Computed values

Within r2SCAN+rVV10, Ba<sub>2</sub>Er<sub>3</sub>Nb<sub>3</sub>O<sub>18</sub>Sr<sub>4</sub> in C2/m is found to have a mass density of 6.61 g/cm3 and a decomposition energy (negative if stable) of 15 meV/atom.
Al<sub>3</sub>Ga<sub>4</sub>Ge<sub>16</sub>Sr<sub>4</sub> in P-43n was studied in r²SCAN, where its mass density equals 5.03 g/cm3, its cohesive energy (E<sub>coh</sub>) equals 3.69 eV/atom and its N(E<sub>F</sub>) equals 0.171 per eV per atom.
ordered LuCu<sub>3</sub>In<sub>1.5</sub>Ga<sub>0.5</sub>O<sub>6</sub> in P-31m was studied in r2SCAN+U, where its mass density equals 6.86 g/cm3 and its decomposition energy (negative if stable) equals 38 meV/atom.
Experimentally, Ga2HgSe4 (I-4) has a density of 6.18 g/cm³ (defect chalcopyrite). defect chalcopyrite Ga<sub>2</sub>HgSe<sub>4</sub> was studied in r2SCAN+rVV10, where its mass density equals 6.10 g/cm3, its decomposition energy (negative if stable) equals -28 meV/atom and its cohesive energy (E<sub>coh</sub>) equals 3.11 eV/atom.
Within r²SCAN, NbSi<sub>4</sub>W in P4/mmm is found to have a mass density of 7.70 g/cm3, a decomposition energy (negative if stable) of 51 meV/atom, a cohesive energy (E<sub>coh</sub>) of 5.88 eV/atom and a N(E<sub>F</sub>) of 0.20 per eV per atom.
AgGa<sub>3</sub> in Pm-3m was studied in r²SCAN, where its mass density equals 7.45 g/cm3, its decomposition energy (negative if stable) equals 147 meV/atom, its cohesive energy (E<sub>coh</sub>) equals 2.70 eV/atom and its N(E<sub>F</sub>) equals 0.41 per eV per atom.
O<sub>9</sub>Sn<sub>3</sub>W<sub>2</sub> in P2<sub>1</sub>/c was studied in r²SCAN, where its mass density equals 5.36 g/cm3, its decomposition energy (negative if stable) equals 63 meV/atom and its cohesive energy (E<sub>coh</sub>) equals 5.54 eV/atom.
Within r²SCAN, Cd<sub>2</sub>IP in P4<sub>1</sub>2<sub>1</sub>2 is found to have a mass density of 4.71 g/cm3, a decomposition energy (negative if stable) of 12 meV/atom and a cohesive energy (E<sub>coh</sub>) of 2.08 eV/atom.
In experiments on O4SbTa (Pna21), the density is 7.5 g/cm³ (stibiotantalite). Within r²SCAN, stibiotantalite (O<sub>4</sub>SbTa) is found to have a mass density of 7.49 g/cm3, a decomposition energy (negative if stable) of -35 meV/atom and a cohesive energy (E<sub>coh</sub>) of 6.07 eV/atom.
Within r²SCAN, Li2NbMoO6 in R3 is found to have a mass density of 4.78 g/cm3, a decomposition energy (negative if stable) of 66 meV/atom, a cohesive energy (E<sub>coh</sub>) of 5.69 eV/atom and a N(E<sub>F</sub>) of 0.23 per eV per atom.
Within r2SCAN+rVV10, S<sub>8</sub>Se<sub>6</sub>W<sub>7</sub> in P-62c is found to have a mass density of 7.97 g/cm3, a decomposition energy (negative if stable) of 14 meV/atom and a cohesive energy (E<sub>coh</sub>) of 5.52 eV/atom.
Within r²SCAN, Te<sub>4</sub>Zr<sub>5</sub> in I4/m is found to have a mass density of 7.01 g/cm3, a decomposition energy (negative if stable) of -21 meV/atom, a cohesive energy (E<sub>coh</sub>) of 5.13 eV/atom and a N(E<sub>F</sub>) of 0.62 per eV per atom.
Within r2SCAN+U, Na3CaFe2(PO4)3 in C2/c is found to have a mass density of 3.46 g/cm3 and a decomposition energy (negative if stable) of 19 meV/atom.
Within r2SCAN+rVV10, ordered ScGe<sub>0.5</sub>Si<sub>0.5</sub> in Amm2 is found to have a mass density of 4.30 g/cm3, a decomposition energy (negative if stable) of 8 meV/atom, a cohesive energy (E<sub>coh</sub>) of 5.23 eV/atom and a N(E<sub>F</sub>) of 0.45 per eV per atom.
Within r2SCAN+rVV10, ordered AlAs<sub>0.25</sub>P<sub>0.75</sub> in P6<sub>3</sub>mc is found to have a mass density of 2.73 g/cm3, a decomposition energy (negative if stable) of 8 meV/atom and a cohesive energy (E<sub>coh</sub>) of 4.28 eV/atom.
Within r2SCAN+U, Li<sub>2</sub>O<sub>3</sub>V in C2/m is found to have a mass density of 3.66 g/cm3 and a decomposition energy (negative if stable) of 30 meV/atom.